First-principles data

PET-OMat-S+D3(BJ) (machine-learned potential) run on MoSeTe [P63mc] finished: bulk modulus = 55 GPa
MACE-MPA-0 (machine-learned potential) run on Zn2PbSn [Pm] (remark: doubtful) finished: bulk modulus = 43 GPa